We ran r²SCAN on an O atom (bonded to 2 Ga and 1 Zn; 3.87 Å from the defect) at interstitial H (charge +1; as a hydroxyl; nearest metals Zn at 2.4 Å, In at 2.7 Å, In at 2.9 Å, Zn at 2.9 Å and In at 2.9 Å) in InGaZnO₄ with an amorphous structure (remark: such values missed their lab check; a learned potential made the glass; includes a lasting rearrangement of the glass) and found that its quadrupole coupling C_Q of ¹⁷O is 4.28 MHz and its field-gradient asymmetry η is 0.73.
When HfCl4 adsorbed on a full inhibitor layer of butanethiol (bound by BuSH → C4H9S* + ½ H2; 6.1 per nm²) on clean Cu(111) (1.48 nm² cell) is calculated with optB88-vdW//r2SCAN+rVV10 (remark: not checked against measurements), the molecular adsorption energy (negative if bound) is -0.44 eV.
We ran HSE06 on r2SCAN geometries on a Zn atom (bonded to 4 O; 3.05 Å from the defect) at an O vacancy holding one H (charge +1; as H on metal; the missing O was bonded to 3 In; nearest metals In at 2.1 Å, In at 2.3 Å, In at 2.4 Å, In at 2.9 Å and Zn at 3.2 Å) in amorphous In-Ga-Zn oxide (In:Ga:Zn = 10:1:1) (remark: such values missed their lab check; a learned potential made the glass) and found that its quadrupole coupling C_Q of ⁶⁷Zn is 19.2 MHz.
We ran HSE06-D3(BJ)//r2SCAN+rVV10 on the etch step HF(g) → F (on 1 Al) + H (on 1 N) (HF splitting its H-F bond, starting over Al and N) on clean AlN(101̄0) (0.93 nm² cell) (remark: not checked against measurements) and found that its reaction energy (from the separated reactants to the product) is -3.60 eV.